Calculated properties

Crystal, Symmetry, System, Functional, Remark, Result
Ru(0001) fully covered with fcc-site H, -, "O atom (bonded to S) of intact adsorbed SO2, coverage 0.99 × 10¹⁴ cm⁻²", r2SCAN on r2SCAN+rVV10 geometries, a bond of the surface opens, "initial-state Bader charge of O (no core hole) -1.22 e; Bader charge on O in the core-hole state, including the charge of the hole -0.76 e; ΔN_Bader of the adsorbate (core-hole state minus ground state, overestimates charge transfer) 0.78"
clean rutile TiO2(110), -, "O atom (in C2H3O2; bonded to C, and to Ti of the surface; one of 2 alike) of reacted acetic acid (split into C2H3O2 (on Ti) and H (on O)), coverage 0.87 × 10¹⁴ cm⁻²", r2SCAN on r2SCAN+rVV10 geometries, other products may be lower, "initial-state Bader charge of O (no core hole) -1.20 e; Bader charge on O in the core-hole state, including the charge of the hole -0.72 e; ΔN_Bader of the adsorbate (core-hole state minus ground state, overestimates charge transfer) 0.27"
bare m-ZrO2(-111) surface, -, "O atom (bonded to C, and to Zr of the surface) of intact adsorbed CF3COOH, coverage 0.75 × 10¹⁴ cm⁻²", r2SCAN on r2SCAN+rVV10 geometries, "at best metastable, as a reacted form is lower; a bond of the surface opens", "initial-state Bader charge of O (no core hole) -1.27 e; Bader charge on O in the core-hole state, including the charge of the hole -0.73 e; ΔN_Bader of the adsorbate (core-hole state minus ground state, overestimates charge transfer) 0.33"
"fluorinated monoclinic HfO2(-111), with 18.3 F per nm²", -, "O atom (bonded to C and Si, and to Hf of the surface) of intact adsorbed SiMe3(OMe), coverage 0.76 per nm²", r2SCAN on r2SCAN+rVV10 geometries, "the surface is metastable, as it has a lower form; a bond of the surface opens", "initial-state Bader charge of O (no core hole) -1.32 e; Bader charge on O in the core-hole state, including the charge of the hole -0.78 e; ΔN_Bader of the adsorbate (core-hole state minus ground state, overestimates charge transfer) 0.17"
HfZrO4, Pc, "N on O's site next to Si on Hf's site, polar orthorhombic phase, Hf and Zr in alternate (001) planes, charge +3, on the O site with 2 Hf at 2.04 to 2.13 Å and 1 Zr at 2.17 Å", DFT-r2SCAN, -, "O Bader charge (one atom, 1.9 Å from the defect center) -0.90 e; O Bader charge (one atom, 2.0 Å from the defect center) -0.90 e; O Bader charge (one atom, 2.2 Å from the defect center) -1.47 e; O Bader charge (one atom, 2.4 Å from the defect center) -1.47 e; O Bader charge (one atom, 2.5 Å from the defect center) -1.48 e; O Bader charge (one atom, 2.8 Å from the defect center) -1.45 e"
hydroxylated α-Al2O3(0001) (15.3 bridging OH/nm²), -, "O atom (in C4H10AlO4; bonded to O and Al) of the adsorbed product of the step O-AlMe(OiPr)* + O3 → O-Al(OiPr)(OOOMe)* (earlier: AlMe2(OiPr) monomer binds at O-H and loses Me as CH4), coverage 0.73 × 10¹⁴ cm⁻²", r2SCAN on r2SCAN+rVV10 geometries, the product may have lower forms, "initial-state Bader charge of O (no core hole) -0.73 e; Bader charge on O in the core-hole state, including the charge of the hole -0.38 e; ΔN_Bader of the adsorbate (core-hole state minus ground state, overestimates charge transfer) 0.11"
monoclinic Ga2O3, -, "Si-Ca pair (Si(Ga)–Ca(Ga)), charge 0, on the Ga site with 6 O at 1.94 to 2.07 Å and the Ga site with 4 O at 1.84 to 1.87 Å, atom: O with 1 Si at 1.61 Å, 1 Ga at 1.85 Å and 1 Ca at 2.23 Å, 1.6 Å from the defect", DFT-r2SCAN, -, ground-state partial charge on oxygen from Bader analysis -1.51 e; shift in the QTAIM atomic charge of O from its value in the defect-free crystal -0.21 e
alpha-quartz SiO2, "P3_221, no. 154", "Li-Ge pair (Li(i)–Ge(Si)), charge -1, atom: O with 1 Si at 1.59 Å, 1 Li at 1.92 Å and 1 Ge at 1.94 Å, 1.7 Å from the defect", DFT-r2SCAN, -, ground-state partial charge on oxygen from Bader analysis -1.52 e; shift in the QTAIM atomic charge of O from its value in the defect-free crystal 0.11 e
antiferrodistortive SrTiO3, -, "Nb-Mg pair (Nb(Ti)–Mg(Ti)), charge -1, atom: O with 1 Nb at 1.90 Å, 1 Mg at 2.01 Å and 4 Sr at 2.64 to 2.94 Å, 1.9 Å from the defect", DFT-r2SCAN, -, ground-state partial charge on oxygen from Bader analysis -1.33 e; shift in the QTAIM atomic charge of O from its value in the defect-free crystal -0.02 e
A-La2O3, -, "vacancy-Hf pair (V(La)–Hf(La)), O site (4 × La, 2.37–2.45 Å), q = -2", DFT-r2SCAN, -, "O Bader charge (one atom, 1.2 Å from the defect center) -1.35 e; O Bader charge (one atom, 2.2 Å from the defect center) -1.38 e; La Bader charge (one atom, 2.3 Å from the defect center) 2.07 e; O Bader charge (one atom, 2.3 Å from the defect center) -1.35 e; O Bader charge (one atom, 2.9 Å from the defect center) -1.38 e; O Bader charge (one atom, 3.1 Å from the defect center) -1.39 e"
rutile GeO2, "P4_2/mnm, no. 136", "F-Al pair (F(O)–Al(Ge)), q = 0", DFT-r2SCAN, -, "mean QTAIM charge q(O) of 4 atoms 2.9 Å from the centre of the defect -1.29 e; mean QTAIM charge q(O) of 2 atoms 3.5 Å from the centre of the defect -1.28 e; Ge Bader charge (one atom, 3.6 Å from the defect center) 2.58 e; O Bader charge (one atom, 4.6 Å from the defect center) -1.31 e"
excess oxygen atom in a-Ni50Ta50, -, "single periodic cell, energetically preferred site, surrounded by Ta at 2.06, 2.10, 2.18, 2.20, 2.31 Å", DFT-r2SCAN, "a most stable site has a host atom moved to another place, and a lower one may have been missed; a learned potential made the glass", atoms-in-molecules (AIM) net charge on the O atom -1.35 e; O partial volume (approx.) 3.9 Å^3; maximum host-atom displacement d_max (found for nickel) 4.26 Å
bare bixbyite In2O3(111), -, "O atom (bonded to H and C; donating an H bond to O) of intact adsorbed acetic acid, coverage 0.56 per nm²", r2SCAN on r2SCAN+rVV10 geometries, "at best metastable, as a reacted form is lower", "initial-state Bader charge of O (no core hole) -1.20 e; Bader charge on O in the core-hole state, including the charge of the hole -0.75 e; ΔN_Bader of the adsorbate (core-hole state minus ground state, overestimates charge transfer) 0.27"
zircon-type HfSiO4, -, "H-B pair (H(i)–B(Si)), charge 0, atom: O with 1 H at 0.97 Å, 2 Hf at 2.10 to 2.21 Å and 1 B at 2.26 Å, 1.0 Å from the defect", DFT-r2SCAN, -, ground-state partial charge on oxygen from Bader analysis -1.32 e; shift in the QTAIM atomic charge of O from its value in the defect-free crystal 0.16 e
"NH2/NH-terminated a-Si3N4 (4.3 NH2 nm⁻², 4.3 NH nm⁻²)", -, "O atom (in a molecule with no bond to the surface; bonded to H and C; accepting an H bond from N, donating an H bond to N) of intact adsorbed acetic acid, coverage 0.86 × 10¹⁴ cm⁻²", r2SCAN on r2SCAN+rVV10 geometries, "one small patch, and a learned potential made the glass; the surface is metastable, as it has a lower form", "initial-state Bader charge of O (no core hole) -1.28 e; Bader charge on O in the core-hole state, including the charge of the hole -0.75 e; ΔN_Bader of the adsorbate (core-hole state minus ground state, overestimates charge transfer) 0.17"
"OH- and H-passivated Ge(100)-2×1 (one of each per dimer, OH lining one side of the row and H the other)", -, "O atom (in C5H2F6O2; bonded to H and C; accepting an H bond from O, donating an H bond to O) of reacted hexafluoroacetylacetone (enol) (turned into C5H3F6O3 (with OH from the slab, on Ge)), coverage 0.78 × 10¹⁴ cm⁻²", r2SCAN on r2SCAN+rVV10 geometries, other products may be lower, "initial-state Bader charge of O (no core hole) -1.21 e; Bader charge on O in the core-hole state, including the charge of the hole -0.78 e; ΔN_Bader of the adsorbate (core-hole state minus ground state, overestimates charge transfer) 0.18"